Simulation summary

ZrLi2Rb2S4 (space group P1) was studied in r2SCAN meta-GGA (remark: doubtful: it includes the strain energy of another functional's geometry), where its relative energy taking the C222 atomic ordering with 100% unlike-species pairs as zero equals 110.1 meV per atom.